Calculated properties

r2SCAN+rVV10 gives monolayer BiOCl in contact with Ni (100) a work per unit area to rigidly separate the interface of 0.666 J/m², an interlayer spacing at the contact of 2.101 Å, a WF of the contact of 5.083 eV and a shift of the vacuum level caused by the 2D overlayer of -0.782 eV. r²SCAN predicts that MgPd on a H-terminated diamond (111) substrate has an interfacial energy γ of 0.18 J/m². r2SCAN+rVV10 predicts that monolayer PbI2 on Ti3C2Cl2 has a work per unit area to rigidly separate the interface of 0.188 J/m², an interlayer spacing at the contact of 3.542 Å, a WF of the contact of 4.447 eV and a shift of the vacuum level caused by the 2D overlayer of 0.026 eV. a dielectric-dependent hybrid + SOC predicts that a β-Al<sub>1.25</sub>In<sub>0.5</sub>Ga<sub>0.25</sub>O<sub>3</sub>/β-Al<sub>0.25</sub>Ga<sub>1.75</sub>O<sub>3</sub> heterostructure, (001) orientation, at the in-plane lattice constant of β-Al<sub>1.25</sub>In<sub>0.5</sub>Ga<sub>0.25</sub>O<sub>3</sub> has a CBM of β-Al<sub>0.25</sub>Ga<sub>1.75</sub>O<sub>3</sub> relative to β-Al<sub>1.25</sub>In<sub>0.5</sub>Ga<sub>0.25</sub>O<sub>3</sub> of -0.257 eV, a calculated band gap of β-Al<sub>1.25</sub>In<sub>0.5</sub>Ga<sub>0.25</sub>O<sub>3</sub> of 5.581 eV and a calculated band gap of β-Al<sub>0.25</sub>Ga<sub>1.75</sub>O<sub>3</sub> of 5.146 eV.